Computed values

At the PBEsol on HSE06 bands with spin–orbit coupling level, MgCdSeTe [No. 160] (under an applied pressure of 1 GPa) shows a mobility of electrons parallel to the c axis at room temperature of 487.9 cm²/(V s), a directionally averaged hole mobility at room temperature of 91.72 cm²/(V s), a basal-plane hole mobility at room temperature of 131.9 cm²/(V s) and a hole mobility along the c axis at room temperature of 11.33 cm²/(V s). According to PBEsol on HSE06 bands with spin–orbit coupling, B2AsSb [No. 115] has a mobility of electrons parallel to the c axis at room temperature of 521.2 cm²/(V s) and a μe along the stress axis at room temperature of 521.2 cm²/(V s). At the PBEsol on HSE06 bands with spin–orbit coupling level, chalcopyrite magnesium germanium diphosphide (remark: doubtful) shows a mobility of electrons parallel to the c axis at room temperature of 326.7 cm²/(V s). At the PBEsol on HSE06 bands with spin–orbit coupling level, B2PAs [No. 115] shows a mobility of electrons parallel to the c axis at room temperature of 1007 cm²/(V s).